| Formula | System | Method | Remark | Result |
|---|---|---|---|---|
| reaction [WO₃(OH)]⁻(aq) + C₆H₆O(aq) ⇌ [WO₂(C₆H₅O)(OH)₂]⁻(aq) | ligand, in any protonation state: phenolate | DLPNO-CCSD(T)/CBS//B3LYP-D4 plus ωB97M-V/SMD solvation with no outer waters | not checked against measurements, and ωB97M-V/SMD's mean absolute error on binding constants is 9.3 log units | log K at 25 °C -5.1 |
| the aqueous equilibrium [RuO(OH)4] + H3PO4 ⇌ [RuO2(H2PO4)(OH)(H2O)] + H2O | ligand, in any protonation state: phosphate | ωB97M-V/SMD//B3LYP-D4 with 12 explicit outer waters | not checked against measurements, and ωB97M-V/SMD's mean absolute error on binding constants is 2.5 log units; a structure keeps a stray imaginary mode; a closed shell was kept, though an open one is lower | log K at 25 °C -0.5; standard Gibbs free energy of reaction at 25 °C 3.1 kJ mol⁻¹ |
| conversion of [Sb(OH)₄]⁻ by C₆H₈O₇ into [Sb(C₆H₄O₇)(H₂O)₂]⁻ plus 2 H₂O in aqueous solution | ligand, in any protonation state: citrate | r²SCAN-D4/SMD//B3LYP-D4 with no outer waters | not checked against measurements, and ωB97M-V/SMD's mean absolute error on binding constants is 9.3 log units | log K at 25 °C 14.2 |
| the aqueous equilibrium [TiO(H2O)5]²⁺ + C2H4O3 ⇌ [Ti(C2H3O3)(OH)(H2O)4]²⁺ + H2O | ligand, in any protonation state: glycolate | ωB97M-V/C-PCM//B3LYP-D4 with no outer waters | not checked against measurements, and ωB97M-V/SMD's mean absolute error on binding constants is 9.3 log units | log K at 25 °C -0.7 |
| [Hf(OH)₄(H₂O)₂](aq) + C₆H₁₅NO₃ ⇌ [Hf(C₆H₁₂NO₃)(OH)(H₂O)₂](aq) + 3 H₂O | ligand, in any protonation state: triethanolamine | ωB97M-V/C-PCM//B3LYP-D4 with no outer waters | not checked against measurements, and ωB97M-V/SMD's mean absolute error on binding constants is 9.3 log units | log K at 25 °C 9.8 |
| aqueous-phase association [MoO(OH)₃(H₂O)] + C₂H₄O₂ ⇌ [MoO(C₂H₃O₂)(OH)₂(H₂O)₂] | ligand, in any protonation state: acetate | ωB97M-V/C-PCM//B3LYP-D4 with no outer waters | not checked against measurements, and ωB97M-V/SMD's mean absolute error on binding constants is 9.3 log units | log K at 25 °C 0.7 |
| the aqueous equilibrium [Sb(OH)6]⁻ + C6H8O7 ⇌ [Sb(C6H5O7)(OH)3]⁻ + 3 H2O | ligand, in any protonation state: citrate | PBE0-D3(BJ)/SMD//B3LYP-D4 with 12 explicit outer waters | not checked against measurements, and ωB97M-V/SMD's mean absolute error on binding constants is 2.5 log units | log K at 25 °C 9.2 |
| the aqueous equilibrium [NbO(C3H2O4)(OH)(H2O)2] + C3H4O4 ⇌ [NbO(C3H2O4)(C3H3O4)(H2O)2] + H2O | ligand, in any protonation state: malonate | PBE0-D3(BJ)/SMD//B3LYP-D4 with no outer waters | not checked against measurements, and ωB97M-V/SMD's mean absolute error on binding constants is 9.3 log units | log K at 25 °C 0.5 |
| the aqueous equilibrium [Ge(C3H2O4)(OH)3(H2O)]⁻ + C3H4O4 ⇌ [Ge(C3H2O4)2(OH)(H2O)]⁻ + 2 H2O | ligand, in any protonation state: malonate | PBE0-D3(BJ)/SMD//B3LYP-D4 with no outer waters | not checked against measurements, and ωB97M-V/SMD's mean absolute error on binding constants is 9.3 log units | log K at 25 °C 6.5 |